Simulation summary

DFT (r2SCAN) predicts that Y6ZnSn2 in P-62m has a Fermi-level density of states of 0.52 per eV per atom.